Calculated properties

formula	case	method	remark	solution energy (taking up rutile TiO2 and giving off monoclinic ZrO2) [eV per Ti]
free-standing ZrO2 slab (parent phase: monoclinic P21/c, orientation: (111), cation layers: 6)	bare, 1 Ti_Zr per 49 Å² cell, dopants in the middle layers	one-shot HSE06 on r2SCAN+rVV10 orbitals and geometries	not checked against measurements	0.418